DFT results

## reaction RuCl4* + Zn* → RuCl3* + ZnCl* on the Ru(0001) surface
r2SCAN+rVV10//rev-vdW-DF2 results
remark: the same calculation in rev-vdW-DF2 missed its lab check; the saddle is only one stage's, and another may be higher; a lower path, on which other bonds change too, may exist; DFT didn't follow the whole path
E_act vs. separately adsorbed reactants: 0.82 eV

## reaction CH2CHCO* + O* → CHCHCO* + OH* on the Rh(111) surface
RPBE//rev-vdW-DF2 results
E_act vs. separately adsorbed reactants: 1.51 eV

## reaction CH2CC* + O* → CHCC* + OH* on the Mo(321) surface
r2SCAN+rVV10//rev-vdW-DF2 results
remark: the same calculation in rev-vdW-DF2 missed its lab check
E_act vs. separately adsorbed reactants: 1.57 eV